First-principles data

formula; symmetry; method; remark; E_f [eV atom⁻¹]
LiNbO3-type InFeO3; R3c; SCAN; "not the ground state; doubtful: it includes the strain energy of another functional's geometry"; -1.7